DFT results

RPBE ΔSCF on r²SCAN+rVV10 geometries predicts that a surface Ta atom (bonded to H and 3 N, and to O of the adsorbate; level with the adsorbate-free surface's top heavy atom) beside reacted hexafluoroacetylacetone (enol) (split into C5HF6O2 (on Ta) and H (on Ta)) on bare θ-TaN(0001), ending in Ta (surface coverage 1.12 nm⁻²) (remark: its lab check passed, but had no case like this; the surface is metastable, as it has a lower form; its calibration, in a metal, may not carry over; other products may be lower) has a Ta 4f7/2 binding energy (referenced to the Fermi level, calibrated to one measured line) of 23.06 eV.

RPBE ΔSCF on r²SCAN+rVV10 geometries gives a surface Ta atom (bonded to 2 H and 10 Ta, and to Si of the adsorbate; 0.2 Å above the adsorbate-free surface's top heavy atom) beside the adsorbed product of the step SiH4 → SiH3* + H* on bare Ta(110) (coverage 0.81 per nm²) (remark: its lab check passed, but had no case like this; the product may have lower forms) a Ta 4f7/2 binding energy (referenced to the Fermi level, calibrated to one measured line) of 22.13 eV and a Ta 4f7/2 core-level shift with respect to the substrate line of 0.56 eV.

PBEsol ΔSCF on r²SCAN+rVV10 geometries gives a Ta atom (bonded to 5 N) of intact adsorbed Ta(NMe2)5 on HfO2(-111) (monoclinic, fluorinated, F coverage 18.3 nm⁻²) (surface coverage 0.76 nm⁻²) (remark: its lab check passed, but had no case like this; the surface is metastable, as it has a lower form; its calibration, in a metal, may not carry over; a bond of the surface opens; less sure for a transition metal in a compound) a Ta 4f7/2 binding energy (referenced to the vacuum level of the adsorbate-free surface, calibrated to one measured line) of 32.31 eV.

r²SCAN ΔSCF on r²SCAN+rVV10 geometries gives a Ta atom (in Cl4Ta; bonded to 4 Cl, and to N of the surface) of the adsorbed product of the step N-H* + TaCl5 → N-TaCl4* + HCl on (0001) surface of β-Si3N4 with NH2 and NH coverages of 6.0 and 6.0 nm⁻² (surface coverage 0.67 nm⁻²) (remark: its lab check passed, but had no case like this; its calibration, in a metal, may not carry over; the product may have lower forms; less sure for a transition metal in a compound) a Ta 4f7/2 binding energy (referenced to the vacuum level of the adsorbate-free surface, calibrated to one measured line) of 29.37 eV.

r²SCAN ΔSCF on r²SCAN+rVV10 geometries predicts that a Ta atom (in C12H29N3Ta; bonded to 3 N, and to 3 O of the surface) of the adsorbed product of the step O-H* + Ta(NtBu)(NEt2)3 → O-Ta(NtBu)(NEt2)2* + HNEt2 on (001)-oriented monoclinic ZrO2 after surface hydroxylation (7.5 × 10¹⁴ OH/cm² in bridging sites) (surface coverage 0.93 nm⁻²) (remark: its lab check passed, but had no case like this; its calibration, in a metal, may not carry over; the product may have lower forms; less sure for a transition metal in a compound) has a Ta 4f7/2 binding energy (referenced to the vacuum level of the adsorbate-free surface, calibrated to one measured line) of 29.17 eV.